DFT results

Li migration by the vacancy mechanism in Mo (Im-3m) (on Mo's site, paired with a vacancy of Mo) was studied in optB86b-vdW on r2SCAN geometries (remark: not checked against measurements), where its barrier to long-range 3D migration equals 1.19 eV, its highest transition-state energy among the impurity hops, referenced to the ground-state impurity–vacancy complex equals 0.46 eV and its solute–vacancy binding energy (positive = attractive) equals -0.02 eV.
Within r2SCAN+rVV10, graphene with an adsorbed Cu_3 cluster (most favorable stacked or standing-up configuration) is found to have a shortest Cu-Cu distance in the cluster of 2.28 Å, a nearest-neighbor distance to a surface C atom of 2.12 Å, a sum of the Bader charges of the cluster atoms of 0.59 e, a Σm_Hirshfeld over the cluster atoms (spin only) of 0.3 μ_B and a cluster/support interaction energy with the isolated cluster kept at its adsorbed geometry (positive for attraction) of 1.61 eV.